Relaxed structures from a DFT study of interstitial Ni at the perfect screw dislocation in GaAs (F-43m)

They can include metastable forms and reference structures, such as a clean host or a free molecule. Learned potentials proposed many of the starting structures, and made any amorphous part.

The defect in the dipole's cell (As288Ga288Ni), relaxed in r2SCAN:
577
Lattice="21.2493 -19.6576 2.0034 20.655 19.6576 -2.0062 0 0 16.0337" pbc="T T T"
Ga 30.1 10.222 -0.996
As 13.833 9.353 -0.754
As 27.776 9.436 -0.787
Ga 13.834 6.895 -0.674
As 25.465 6.166 -0.576
Ga 16.147 10.186 -0.604
Ga 23.117 10.273 -0.576
As 16.142 12.643 -0.582
Ga 25.427 13.569 -0.609
As 18.509 6.124 -0.498
Ga 20.816 6.97 -0.482
As 20.806 9.426 -0.535
As 23.111 12.729 -0.52
Ga 18.452 13.485 -0.492
As 18.427 15.939 -0.358
Ga 18.542 3.671 -0.342
Ga 20.728 16.794 -0.321
As 20.638 19.242 -0.072
Ga 16.448 0.376 -0.024
Ga 23.218 0.433 0.004
Ga 40.682 0.402 -0.017
As 14.204 -0.509 0.054
As 27.762 -0.419 0.105
Ga 5.788 0.482 0.107
As 25.69 -3.681 0.446
Ga 14.131 -2.96 0.391
As 5.682 2.92 0.384
Ga 35.959 3.615 0.404
Ga 27.999 -2.837 0.566
Ga 29.94 0.54 0.594
As 33.646 2.762 0.579
Ga 8 3.687 0.627
As 11.86 -3.887 0.694
As 8.005 6.151 0.747
Ga 11.811 -6.304 0.766
As 30.41 -6.982 0.894
Ga 31.276 6.954 0.873
Ga 30.408 -9.44 0.964
As 10.337 9.38 1.008
As 31.285 9.413 0.963
As 9.458 -6.977 1.105
Ga 10.328 6.922 1.081
Ga 32.719 -6.168 1.209
As 28.932 6.247 1.187
Ga 12.667 10.16 1.216
As 32.704 -3.69 1.302
As 12.732 2.777 1.342
Ga 28.939 3.82 1.255
Ga 26.614 10.281 1.256
As 26.616 12.744 1.34
As 15.017 6.086 1.375
Ga 24.302 6.999 1.433
As 17.319 9.381 1.417
As 24.294 9.458 1.404
Ga 14.982 13.447 1.417
Ga 7.045 -2.765 1.518
Ga 15.034 3.629 1.531
As 21.99 6.159 1.528
Ga 17.328 6.925 1.478
Ga 19.63 10.225 1.466
As 19.62 12.68 1.506
Ga 21.928 13.529 1.502
As 4.741 -3.631 1.569
Ga 35.028 -2.924 1.564
As 26.655 2.893 1.589
As 10.727 -0.571 1.669
As 19.716 2.851 1.702
Ga 22.016 3.703 1.682
As 21.896 15.979 1.654
As 34.897 -0.475 1.88
Ga 12.964 0.364 1.934
Ga 2.267 0.442 1.98
Ga 19.811 0.406 2.021
Ga 26.591 0.433 2.029
Ga 37.218 0.377 1.976
As 17.52 -0.454 2.056
As 24.332 -0.403 2.07
As 6.964 -0.332 2.087
As 19.98 -16.807 2.266
Ga 22.289 -15.957 2.294
As 22.196 -3.698 2.327
Ga 17.58 -2.906 2.299
As 22.268 -13.503 2.439
As 15.278 -3.753 2.415
Ga 24.495 -2.846 2.381
As 37.159 2.818 2.355
Ga 4.523 3.728 2.404
Ga 17.611 -12.745 2.48
Ga 24.583 -12.668 2.521
As 17.61 -10.287 2.539
Ga 19.923 -9.448 2.497
As 19.917 -6.991 2.456
Ga 15.28 -6.207 2.543
Ga 22.227 -6.151 2.47
As 15.295 -13.581 2.572
As 24.585 -10.21 2.56
As 26.907 -6.915 2.639
Ga 10.62 -2.917 2.614
Ga 12.96 -9.478 2.746
Ga 26.9 -9.372 2.7
As 29.258 -3.629 2.683
As 9.176 3.005 2.729
Ga 32.467 3.67 2.725
As 12.969 -7.028 2.769
Ga 29.237 -6.107 2.826
As 32.471 6.129 2.813
Ga 30.112 10.261 3.019
Ga 9.082 0.601 3.071
Ga 29.978 0.677 3.083
As 11.524 6.093 3.15
As 33.923 -7.047 3.202
Ga 8.29 -6.099 3.172
Ga 11.526 3.629 3.241
Ga 27.768 7.046 3.233
As 27.777 9.494 3.242
As 30.113 3.088 3.26
Ga 13.844 6.9 3.34
As 13.839 9.355 3.262
As 8.319 -3.629 3.352
Ga 31.566 -2.906 3.355
As 25.462 6.207 3.439
Ga 16.152 10.185 3.407
Ga 23.113 10.272 3.418
As 16.149 12.64 3.431
Ga 25.424 13.559 3.385
As 36.225 -3.756 3.542
As 18.501 6.117 3.508
Ga 20.811 6.965 3.519
As 20.802 9.422 3.469
As 23.107 12.725 3.478
Ga 18.457 13.485 3.52
Ga 3.543 -2.825 3.629
As 16.222 2.811 3.601
Ga 25.482 3.751 3.559
Ga 38.524 -2.903 3.671
As 23.188 2.895 3.714
Ga 18.53 3.661 3.665
As 18.434 15.939 3.658
Ga 20.732 16.796 3.695
As 38.466 -0.451 3.909
As 3.382 -0.387 3.966
As 27.904 -0.317 4.032
Ga 16.291 0.375 4.002
Ga 33.911 0.387 4.022
Ga 40.754 0.407 3.974
As 20.649 19.244 3.964
As 13.96 -0.481 4.09
As 20.988 -0.418 4.06
Ga 5.653 0.44 4.062
Ga 23.266 0.452 4.06
As 23.466 -16.769 4.274
Ga 18.815 -15.996 4.308
As 18.75 -3.722 4.32
Ga 21.051 -2.87 4.306
As 31.682 -0.55 4.334
As 25.7 -3.641 4.443
Ga 14.092 -2.925 4.403
As 5.703 2.905 4.391
Ga 35.993 3.645 4.426
As 18.791 -13.54 4.462
As 25.752 -13.477 4.532
Ga 21.104 -12.697 4.454
As 21.099 -10.24 4.503
Ga 23.414 -9.402 4.548
As 16.456 -7.016 4.533
As 23.411 -6.943 4.498
Ga 18.765 -6.176 4.455
Ga 28.001 -2.769 4.535
Ga 14.143 -12.75 4.624
Ga 16.456 -9.47 4.562
Ga 25.726 -6.103 4.599
As 33.69 2.803 4.602
Ga 28.068 -12.663 4.71
As 14.144 -10.3 4.702
As 28.072 -10.211 4.725
As 11.755 -3.656 4.682
Ga 7.993 3.824 4.685
Ga 11.764 -6.141 4.769
As 7.982 6.244 4.767
As 30.411 -6.98 4.88
Ga 31.289 6.975 4.885
Ga 30.4 -9.437 4.955
As 10.337 9.394 5.007
As 31.292 9.431 4.97
As 9.454 -6.935 5.124
Ga 10.33 6.939 5.081
Ga 32.763 -6.299 5.193
As 28.945 6.266 5.214
Ga 12.67 10.152 5.242
As 32.809 -3.877 5.257
Ga 28.93 3.832 5.294
Ga 26.596 10.318 5.273
As 12.725 2.731 5.382
As 15.012 6.071 5.39
Ga 24.278 7.039 5.433
As 17.32 9.377 5.428
As 24.281 9.487 5.409
As 26.597 12.765 5.356
Ga 14.985 13.437 5.432
Ga 7.062 -2.807 5.491
As 21.981 6.17 5.535
Ga 17.326 6.919 5.489
Ga 19.634 10.223 5.475
As 19.626 12.679 5.517
Ga 21.938 13.527 5.512
As 4.744 -3.647 5.566
Ga 35.084 -2.954 5.56
As 26.645 2.986 5.602
Ga 15.032 3.608 5.552
Ga 9.043 0.551 5.677
As 19.711 2.856 5.707
Ga 22.004 3.715 5.683
As 21.908 15.982 5.665
As 35.163 -0.503 5.878
As 17.54 -0.451 6.013
As 6.829 -0.387 6.018
Ga 2.284 0.442 6.031
Ga 19.832 0.411 6.016
Ga 37.4 0.383 5.977
Ga 26.779 0.564 5.99
As 24.5 -0.363 6.1
Ga 12.864 0.329 6.148
As 19.999 -16.805 6.277
Ga 22.301 -15.958 6.301
As 22.233 -3.669 6.345
Ga 17.584 -2.9 6.299
As 22.277 -13.503 6.449
As 15.281 -3.751 6.399
Ga 24.544 -2.82 6.402
As 37.193 2.813 6.362
Ga 4.523 3.725 6.387
Ga 17.629 -12.725 6.493
Ga 24.589 -12.666 6.532
Ga 19.937 -9.43 6.509
As 19.935 -6.973 6.47
Ga 15.288 -6.203 6.54
Ga 22.247 -6.129 6.481
As 15.316 -13.556 6.592
As 17.625 -10.268 6.553
As 24.583 -10.211 6.568
As 26.9 -6.936 6.639
Ga 12.968 -9.464 6.723
Ga 26.902 -9.395 6.701
As 12.968 -7.012 6.717
As 29.223 -3.667 6.654
As 9.169 2.864 6.66
Ga 32.476 3.686 6.729
Ga 29.224 -6.132 6.816
Ga 10.618 -3.01 6.828
As 32.472 6.144 6.825
As 31.702 -0.593 6.892
Ga 30.108 10.257 7.031
Ga 31.566 -3.034 7.15
As 10.705 -0.586 7.091
As 33.929 -7.065 7.235
Ga 8.27 -6.095 7.197
Ga 11.479 3.633 7.216
As 11.506 6.094 7.151
Ga 27.752 7.09 7.229
As 27.766 9.522 7.245
As 30.126 3.062 7.254
As 13.836 9.343 7.279
As 8.276 -3.641 7.394
As 25.442 6.268 7.432
Ga 13.836 6.889 7.352
Ga 16.15 10.179 7.419
Ga 23.118 10.278 7.44
As 16.147 12.634 7.447
Ga 25.428 13.569 7.412
As 18.509 6.13 7.521
Ga 20.817 6.977 7.532
As 20.806 9.431 7.483
As 23.111 12.732 7.498
Ga 18.456 13.479 7.532
As 36.231 -3.769 7.566
Ga 3.559 -2.821 7.636
As 16.245 2.818 7.618
Ga 25.424 3.836 7.551
Ga 38.525 -2.91 7.688
As 23.171 2.906 7.711
Ga 18.541 3.679 7.675
As 18.432 15.932 7.673
Ga 20.731 16.788 7.706
Ga 33.862 0.324 7.812
As 38.483 -0.463 7.965
As 3.481 -0.379 7.993
Ga 16.444 0.384 7.999
Ga 40.751 0.405 8.009
As 20.65 19.236 7.973
As 14.201 -0.501 8.074
As 21.029 -0.396 8.069
Ga 5.786 0.482 8.125
Ga 23.352 0.465 8.081
Ga 30.036 0.775 8.081
As 27.933 -0.436 8.153
As 23.466 -16.767 8.291
Ga 18.834 -15.986 8.321
As 18.758 -3.704 8.327
Ga 21.067 -2.849 8.318
Ga 14.134 -2.95 8.411
As 5.682 2.921 8.401
Ga 35.964 3.599 8.421
As 18.801 -13.534 8.472
As 25.755 -13.478 8.544
Ga 21.11 -12.694 8.463
As 21.104 -10.238 8.512
As 16.455 -7 8.544
As 23.414 -6.945 8.508
Ga 18.769 -6.161 8.464
As 25.725 -3.658 8.46
Ga 14.141 -12.725 8.635
Ga 16.455 -9.457 8.572
Ga 23.417 -9.402 8.559
Ga 25.729 -6.118 8.607
Ga 28.057 -2.884 8.613
As 33.656 2.716 8.575
Ga 8 3.688 8.643
As 14.133 -10.264 8.711
As 28.069 -10.2 8.748
As 11.863 -3.874 8.713
Ga 28.064 -12.646 8.753
Ga 11.818 -6.288 8.787
As 8.004 6.153 8.762
As 30.402 -6.981 8.879
Ga 31.295 6.988 8.903
Ga 30.403 -9.438 8.962
As 10.331 9.387 9.017
As 31.297 9.439 8.983
As 9.463 -6.95 9.127
Ga 10.326 6.928 9.093
Ga 32.731 -6.227 9.177
As 32.742 -3.781 9.209
As 28.938 6.348 9.201
Ga 12.658 10.174 9.24
Ga 28.935 3.95 9.287
Ga 26.61 10.3 9.305
As 12.73 2.782 9.36
As 15.015 6.092 9.402
As 17.319 9.383 9.442
As 24.288 9.479 9.434
As 26.614 12.758 9.373
Ga 14.968 13.451 9.435
Ga 35.04 -2.941 9.549
Ga 7.043 -2.763 9.538
As 26.62 3.115 9.537
As 21.984 6.172 9.548
Ga 17.329 6.928 9.5
Ga 24.289 7.028 9.471
Ga 19.631 10.225 9.489
As 19.619 12.679 9.532
Ga 21.929 13.523 9.528
As 4.74 -3.631 9.59
Ga 15.032 3.635 9.553
As 10.72 -0.566 9.684
As 19.713 2.857 9.717
Ga 22.008 3.719 9.698
As 21.894 15.974 9.682
As 34.976 -0.496 9.839
Ga 2.275 0.438 10.012
Ga 12.955 0.369 9.95
Ga 19.824 0.411 10.028
Ga 37.266 0.364 9.965
Ga 26.866 0.738 9.97
As 17.528 -0.448 10.067
As 6.96 -0.329 10.108
As 24.607 -0.318 10.149
As 19.999 -16.806 10.294
Ga 22.3 -15.954 10.317
Ga 17.587 -2.899 10.313
As 15.284 -3.746 10.432
As 22.265 -3.652 10.35
Ga 24.591 -2.795 10.42
Ni 29.276 0.499 10.35
As 37.15 2.801 10.376
Ga 4.525 3.726 10.424
As 22.273 -13.502 10.46
Ga 17.614 -12.743 10.5
Ga 24.584 -12.671 10.54
Ga 19.934 -9.434 10.515
As 19.941 -6.972 10.474
Ga 22.257 -6.119 10.489
As 15.297 -13.591 10.589
As 17.619 -10.281 10.558
As 24.582 -10.216 10.577
Ga 15.289 -6.199 10.561
Ga 10.618 -2.91 10.633
Ga 26.895 -9.387 10.715
As 26.899 -6.937 10.652
As 29.248 -3.707 10.703
As 9.175 3.01 10.747
Ga 32.312 3.528 10.691
Ga 12.972 -9.463 10.767
As 12.977 -7.016 10.788
Ga 29.229 -6.157 10.833
As 32.421 6.028 10.816
As 31.516 -0.488 10.995
As 29.975 2.687 11.041
Ga 30.11 10.254 11.045
Ga 9.079 0.605 11.09
As 33.905 -7.031 11.222
Ga 8.29 -6.091 11.198
Ga 31.568 -2.927 11.151
As 11.521 6.102 11.167
Ga 11.525 3.636 11.259
Ga 27.779 7.02 11.288
As 13.826 9.378 11.289
As 27.779 9.477 11.279
As 8.318 -3.622 11.373
Ga 13.837 6.916 11.363
Ga 16.145 10.195 11.428
Ga 25.423 13.559 11.416
As 18.501 6.117 11.529
As 25.456 6.218 11.471
Ga 20.809 6.967 11.544
As 20.802 9.422 11.492
Ga 23.113 10.268 11.455
As 16.133 12.651 11.454
As 23.108 12.721 11.506
Ga 18.446 13.488 11.542
As 36.196 -3.753 11.563
As 16.221 2.811 11.617
Ga 25.458 3.767 11.601
Ga 38.5 -2.908 11.691
Ga 3.541 -2.829 11.654
As 23.172 2.898 11.724
Ga 18.53 3.662 11.683
As 18.412 15.942 11.681
Ga 20.715 16.793 11.717
Ga 33.714 0.346 11.84
As 38.43 -0.459 11.946
As 3.384 -0.391 11.998
As 21.005 -0.419 12.047
Ga 16.281 0.373 12.006
Ga 40.725 0.398 12.008
Ga 23.29 0.451 12.039
As 20.626 19.241 11.993
As 13.952 -0.482 12.101
Ga 5.653 0.439 12.089
As 23.47 -16.772 12.298
Ga 18.803 -16.001 12.329
As 18.754 -3.727 12.329
Ga 21.057 -2.871 12.312
Ga 14.088 -2.926 12.416
As 28.195 -0.451 12.355
As 5.705 2.906 12.412
Ga 35.906 3.6 12.432
As 18.786 -13.546 12.482
Ga 21.099 -12.701 12.472
As 21.096 -10.244 12.521
As 16.452 -7.032 12.549
As 23.412 -6.949 12.519
Ga 18.762 -6.184 12.469
As 25.738 -3.662 12.482
As 25.753 -13.479 12.551
Ga 14.096 -12.805 12.636
Ga 16.44 -9.492 12.578
Ga 23.412 -9.408 12.565
Ga 25.731 -6.121 12.619
As 33.581 2.746 12.59
Ga 28.069 -12.665 12.728
As 14.125 -10.34 12.716
As 28.072 -10.214 12.742
As 11.752 -3.659 12.699
Ga 28.082 -2.902 12.654
Ga 7.994 3.828 12.705
Ga 11.762 -6.145 12.788
As 7.984 6.248 12.787
As 30.402 -6.987 12.9
Ga 31.258 6.903 12.882
Ga 30.402 -9.44 12.973
As 10.334 9.405 13.03
As 31.276 9.374 12.981
As 9.452 -6.941 13.145
Ga 30.48 -0.285 13.12
Ga 10.331 6.947 13.101
Ga 32.728 -6.215 13.19
As 32.728 -3.771 13.219
Ga 28.967 3.548 13.223
As 28.961 6.062 13.201
Ga 12.652 10.207 13.259
Ga 26.6 10.297 13.304
As 12.725 2.731 13.398
As 15.011 6.072 13.404
As 17.317 9.378 13.444
As 24.285 9.464 13.443
As 26.599 12.748 13.381
Ga 14.961 13.465 13.449
Ga 7.063 -2.807 13.512
Ga 17.324 6.919 13.507
Ga 24.287 7.009 13.481
Ga 19.63 10.223 13.494
As 19.623 12.68 13.533
Ga 21.934 13.528 13.532
As 4.745 -3.647 13.591
Ga 35.02 -2.933 13.566
As 26.628 2.865 13.587
Ga 15.031 3.607 13.568
As 21.981 6.163 13.557
Ga 9.047 0.551 13.696
As 19.711 2.851 13.721
Ga 22.008 3.709 13.708
As 21.906 15.982 13.679
As 34.94 -0.482 13.828
As 17.522 -0.463 14.008
As 6.835 -0.388 14.039
Ga 19.807 0.402 13.993
Ga 26.689 0.428 14.041
Ga 37.238 0.362 13.965
As 24.405 -0.412 14.093
Ga 2.268 0.439 14.055
Ga 12.865 0.327 14.164
As 19.985 -16.812 14.296
Ga 22.291 -15.965 14.319
Ga 17.572 -2.912 14.304
As 15.271 -3.766 14.41
As 22.21 -3.698 14.357
Ga 24.516 -2.856 14.413
As 37.138 2.801 14.366
Ga 4.521 3.724 14.405
As 22.271 -13.511 14.465
Ga 17.597 -12.752 14.506
Ga 24.584 -12.674 14.549
Ga 19.92 -9.45 14.526
As 19.919 -6.993 14.486
Ga 22.231 -6.153 14.499
As 15.278 -13.594 14.604
As 17.605 -10.292 14.57
As 24.577 -10.221 14.585
Ga 15.275 -6.222 14.552
Ga 12.947 -9.499 14.735
Ga 26.898 -9.41 14.72
As 12.957 -7.04 14.731
As 26.894 -6.956 14.665
As 29.238 -3.745 14.745
As 9.171 2.864 14.678
Ga 10.617 -3.014 14.845
Ga 32.368 3.607 14.768
As 32.432 6.082 14.837
Ga 29.226 -6.188 14.865
As 10.708 -0.589 15.11
Ga 8.269 -6.104 15.216
Ga 31.56 -3.018 15.214
Ga 11.481 3.633 15.233
As 11.506 6.095 15.169
Ga 27.781 6.975 15.215
As 33.889 -6.988 15.255
As 31.575 -0.579 15.274
As 30.075 2.782 15.321
As 8.276 -3.648 15.412
As 36.183 -3.737 15.58
As 16.247 2.81 15.632
Ga 25.487 3.706 15.607
Ga 38.488 -2.899 15.705
Ga 3.556 -2.82 15.652
As 23.176 2.88 15.73
Ga 33.792 0.366 15.883
As 38.382 -0.451 15.965
As 3.482 -0.378 16.007
As 20.931 -0.426 16.057
As 23.461 -16.769 16.307
Ga 18.794 -16.003 16.328
As 18.726 -3.726 16.337
Ga 21.028 -2.877 16.319
As 18.781 -13.549 16.484
Ga 21.095 -12.708 16.475
As 21.093 -10.253 16.527
As 23.401 -6.962 16.526
Ga 18.746 -6.183 16.478
As 25.754 -13.479 16.562
Ga 14.103 -12.765 16.649
Ga 16.432 -9.481 16.587
Ga 23.407 -9.416 16.574
As 16.435 -7.022 16.559
Ga 25.716 -6.133 16.626
As 14.11 -10.297 16.725
Ga 28.064 -12.645 16.774
As 28.071 -10.197 16.771
